| formula | space group | system | method | remark | valence band maximum below the vacuum level [eV] | experiment |
|---|---|---|---|---|---|---|
| Na4SnS4 | P-421c | (001) surface, 7.0 Å film | PBE | - | 5.89 | - |
| HfZrTiSe₆ | - | freestanding sheet | HSE06 | - | 5.87 | - |
| Al₂O₃(112̄0) surface | R3m | 4.5 Å film | PBEsol | - | 6.43 | - |
| YBi₂SbS₆ | Cm | freestanding sheet, 2 layers | PBE+D3(BJ) | doubtful | 5.65 | - |
| wurtzite MgO(112̄0) surface | - | 8.3 Å film | vdW-DF-C09 | - | 5.39 | MgO (Fm-3m): ionisation energy = 9.1 eV (UPS) |
| AlN(001) surface | Fm3̄m | 6.1 Å film | r2SCAN | - | 5.01 | AlN (P63mc): ionisation energy = 9.5 eV (air-exposed epitaxial film, unchanged after sputter and anneal, synchrotron ARUPS) |
| Ba₂Li₂CS(112̄0) surface | P6̄m2 | 6.2 Å film | r2SCAN | - | 2.38 | - |
| Ge₄STe₃ | - | freestanding sheet | HSE06 | - | 4.22 | - |
| In2GaAlP4 | Cm | (010) surface, 10.0 Å film | r2SCAN | - | 5.59 | - |
| alpha-quartz GeO2 | P3121 | (0001) surface, 13.4 Å film | PW91 | - | 8.24 | - |
| SnHfO₄(100) surface | Cmmm | 10.2 Å film | LDA | - | 7.59 | - |
| WMoO₆ | Pmc2₁ | freestanding sheet, 2 layers | rVV10 | doubtful | 8.85 | - |
| MgCrO4 | I41/amd | (110) surface, 9.4 Å film | AM05 | doubtful | 7.37 | - |
| PbCdSSe(112̄0) surface | R3m | 6.3 Å film | r2SCAN | - | 5.60 | - |
| AlAs(110) surface | - | 10.0 Å film | r2SCAN+D3(BJ) | - | 5.61 | AlAs (F-43m): ionisation energy = 6 eV |
| K4ZnP2 | R-3m | (11-20) surface, 5.7 Å film | LAK | - | 2.18 | - |
| CsCNS | Pnma | (100) surface, 8.2 Å film | PBEsol | - | 5.47 | - |
| SnSe₂ | - | freestanding sheet | HSEsol | - | 6.54 | - |
| akimotoite (MgSiO₃) | - | (0001) surface plane, 4.6 Å film | r2SCAN | - | 4.60 | - |
| polar orthorhombic ZrO₂(100) surface | - | 10.5 Å film | PBE | - | 7.30 | - |
| CdAl₂SnSb₄(010) surface | Cm | 9.0 Å film | vdW-DF | - | 4.65 | - |
| InAlN2 | Pmc21 | (010) surface, 5.8 Å film | PBE | - | 5.11 | - |
| CaCdF₄(100) surface | Pmmn | 3.9 Å film | PBE | - | 7.45 | - |
| In₂GaP₃(010) surface | Imm2 | 18.2 Å film | HSE06@PBE | - | 5.45 | - |